Computed values

At the LAK on r²SCAN geometries level, C_N-doped cubic BN (F-43m) at 1.56% N-site occupancy (1.3×10^21 cm^-3) (non-SOC calculation, ordered array of charge-neutral dopants, undoped r2SCAN cell parameters, dopant point group 3m) (remark: not checked against measurements; another form is close in energy, and other methods may prefer it) shows a shift on doping of the fourth-lowest level into which the valence band edge splits (minority spin) of 0.914 eV and a spectral weight of the fourth-lowest level into which the valence band edge splits (minority spin) of 12 %.